Computed values

At the r2SCAN+rVV10//rev-vdW-DF2 level, the CH3C(CH)(O)O/Ru(10-11) adsorption system (remark: the same calculation in rev-vdW-DF2 missed its lab check) shows a formation energy (gas-phase references: CH4, H2O, H2) of 2.32 eV.